First-principles data

Within ωB97X-D3(BJ), gaseous As(NEtMe)2(OH)⁺ (doublet, cation of: bis(ethylmethylamino)(hydroxy)arsine) is found to have a ZPE of 6.435 eV.